Simulation summary

Within r2SCAN ΔSCF on r2SCAN+rVV10 geometries, a C atom (in a molecule with no bond to the surface; bonded to 3 C and Ru; one of 2 alike) of intact adsorbed Ru(EtCp)2 on hydroxylated α-Al2O3(0001), with 15.3 bridging OH per nm² (coverage 0.73 per nm²) (remark: not checked against measurements) is found to have a core-level C 1s binding-energy shift (relative to C bonded to 3 C and Ru in gaseous Ru(EtCp)2) of -0.84 eV, an initial-state part of the C 1s shift (relative to C bonded to 3 C and Ru in gaseous Ru(EtCp)2) of -0.18 eV and a final-state (screening) part of the C 1s shift (relative to C bonded to 3 C and Ru in gaseous Ru(EtCp)2) of -0.66 eV.
Within r2SCAN ΔSCF on r2SCAN+rVV10 geometries, a C atom (in C12H30HfN3; bonded to 2 H, N and C; one of 6 alike) of the adsorbed product of the step Si-H* + Hf(NEt2)4 → Si-Hf(NEt2)3* + HNEt2 on H-terminated Si(100)-(2×1) (one H per dimer atom) (0.85 nm⁻² coverage) (remark: not checked against measurements; the product may have lower forms) is found to have a core-level C 1s binding-energy shift (relative to C bonded to 2 H, N and C in gaseous Hf(NEt2)4, a mean over 8 such atoms) of 0.10 eV, an initial-state part of the C 1s shift (relative to C bonded to 2 H, N and C in gaseous Hf(NEt2)4, a mean over 8 such atoms) of 0.97 eV and a final-state (screening) part of the C 1s shift (relative to C bonded to 2 H, N and C in gaseous Hf(NEt2)4, a mean over 8 such atoms) of -0.87 eV.